Computed values

Li2AgSiO4 in C2/c, No. 15 by DFT-r2SCAN => magnetic moment per atom 0.0 μ_B/atom
Ni5Fe6SiO16 in P2/m, No. 10 by DFT-r2SCAN => magnetic moment per atom 0.0 μ_B/atom
MgInSiN3 in Cc, No. 9 by DFT-r2SCAN => magnetic moment per atom 0.0 μ_B/atom
spinel Dy2MgS4 by DFT-r2SCAN => calculated density 4.60 g/cm³, formation energy ΔE_cp relative to the most competing phases 12 meV atom⁻¹; vs experiment: Dy2MgS4 (MnY2S4 type, Cmc21): density = 5.26 g/cm³ (X-ray)
VI3 in P6_3/mcm, No. 193 by r2SCAN+U+rVV10 => heat of formation -0.6 eV per atom; vs experiment: VI3 (phase not stated): formation enthalpy = -280.5 kJ/mol (298 K)
Ga3AlAs4 in I-42m, No. 121 by DFT-r2SCAN => heat of formation -0.5 eV per atom
Tb3FeNi2C3 in Cccm, No. 66 by DFT-r2SCAN => atomic volume 15 Å³/atom
FeInSe3 in P3m1, No. 156 by r2SCAN+rVV10 => heat of formation -0.5 eV per atom